DFT results

Formula, Symmetry, Case, Functional, Remark, Result
AgInS2, Pna21, "temperature: 600, bands: hse06, doping: 19", "Boltzmann transport at a constant relaxation time (r2SCAN's bands fitted to HSE06's, with spin-orbit coupling)", -, "S (p = 10¹⁹ cm⁻³, T = 600 K, constant τ) 469 uV/K; conductivity effective mass m*c for 10¹⁹ cm⁻³ p-type doping at 600 K 1.34 m₀; Nv*K* (p-type, 10¹⁹ cm⁻³, 600 K) 1.7; p-type PF_max (600 K, τ = 10 fs) 26.3 μW/(cm K²); peak thermoelectric power factor (PF) for holes along the most favourable axis at 600 K with a constant relaxation time of 10 fs 34.2 μW/(cm K²); ratio of the maximum p-type power factor along the best axis to the worst-axis power factor at the same carrier concentration and 600 K 1.6"
ZnCoS2, No. 115, (201) surface, r²SCAN, may be polar, surface energy per unit area 0.79 J m-2